Bi2SbAsSe2Te4 (space group Pm) / r2SCAN+rVV10 / mixing enthalpy with respect to P2/m BiSbSeTe₂ and P2/m BiAsSeTe₂: -0.568 meV atom⁻¹